| Crystal | Symmetry | System | expt. | Method | Remark | Result |
|---|---|---|---|---|---|---|
| MoTe2 | P2_1/m | substitutional Bi on the Te site (site 2 of 4), 12.5% Bi | - | LDA | - | DOS within ~0.4 eV of EF 0.431 states/eV per atom |
| wurtzite CdS | P6_3mc | - | formation enthalpy -162 kJ/mol (α (hexagonal), 298 K) | LAK | doubtful: it includes the strain energy of another functional's geometry | formation energy -0.9 eV per atom |
| Pt2Si | P-62m | (10-10) surface, 5.6 Å film | - | PBEsol | - | surface energy σ 1.9 J/m² |
| InGaSe2 | - | free-standing 2D crystal | - | r2SCAN | - | formation energy -0.7 eV per atom |
| antifluorite Li2Se(111) slab | Fm-3m | 6.9 Å film | - | r2SCAN | - | valence band maximum below the vacuum level 4.9 eV |
| NaMgBO3 | C2/c | neutral Mg-on-Na antisite, 36-atom cell | - | r2SCAN | - | average nearest-neighbor outward relaxation at the defect site -0.093 Å; maximum host-atom displacement 0.282 Å |
| HgZnO2(11-20) slab | P3m1 | 8.3 Å film | - | PBEsol | - | valence band maximum below the vacuum level 6.2 eV |
| WMoSSe3 | Pmn2_1 | free-standing 2D crystal, 2 layers | - | PBE+D3(BJ) | doubtful | valence band maximum below the vacuum level 4.7 eV |
| AuCu5 | - | (001) thin film, about 13 Å thick ({111} on the underlying cubic axes) | - | PBEsol | - | electron work function 4.5 eV |
| CuPt-type Ga2AsSb | - | - | - | PBEsol | - | V/N 26 Å³ per atom |
| MgTiNi2Bi2 | R3m | - | - | PBE | - | V/N 20 Å³ per atom |
| HfZrO4 | Pc | (010) surface, 10.5 Å film | - | r2SCAN | - | calculated lowest direct bandgap 4.480 eV |
| BiSbSeTe2 | R3m | free-standing 2D crystal, 1 layer | - | HSE06@PBE | doubtful | conduction band minimum below the vacuum level 4.1 eV |
| In2GaAs3(11-20) slab | P3m1 | 8.4 Å film | - | PBEsol | - | valence band maximum below the vacuum level 5.0 eV |
| LaH3 | Fm-3m | (110) surface, 11.8 Å film | - | PET-OMAD-S (machine-learned potential) | - | surface energy σ -0.4 J/m² |
| InGa2N3 | P3m1 | neutral In vacancy (site 1 of 2), 36-atom cell, from the pure elements | - | WC | doubtful: it includes the strain energy of another functional's geometry | formation energy 6.6 eV |
| Cd2Zn2SeTe3 | Pmm2 | neutral Te-on-Se antisite, 32-atom cell, from the pure elements | - | PET-OMat-S (machine-learned potential) | - | formation energy 0.4 eV |
| ScAlO3(11-20) slab | R3c | 5.1 Å film | - | PBE | - | calculated bandgap 3.6 eV |
| rutile CrO2 | P4_2/mnm | neutral interstitial O, 24-atom cell | - | PBEsol | - | DOS within ~0.4 eV of EF 0.334 states/eV per atom; DOS spin polarization near EF 95.80 %; total magnetic moment per cell 16 μB; largest atomic spin magnetic moment 1.751 μB |
| TaSe2 | - | free-standing 2D crystal | - | PBEsol | - | cell parameter a 3.434 Å; average nearest-neighbor distance ⟨dNN⟩ 2.585 Å; geometric thickness (center to center of the outermost atoms) 3.316 Å; mean Se–neighbor distance (3 nearest neighbors) 2.585 Å |
| NbC | F-43m | - | - | PBE | - | DOS within ~0.4 eV of EF 0.501 states/eV per atom |
| corundum-type In2O3(10-11) slab | R-3c | 9.2 Å film | In2O3 (Ia-3): ionisation energy 8.15 eV | PBEsol | - | valence band maximum below the vacuum level 6.7 eV |
| Y4Bi2NbSbO14 | C2/m | - | - | PBE | - | effective mass of electrons 0.71 m₀ |
| Bi4S3Te3 | - | sheet | - | PBE | - | cell parameter a 4.230 Å; lattice constant b 7.261 Å; geometric thickness (center to center of the outermost atoms) 7.849 Å |